{"formula": "trigonal S2Se3Sn3Ti", "sg": "P3m1", "xc": "v2-sregTM", "density of states within about 0.2 eV of the Fermi level [states/eV per atom]": 0.364}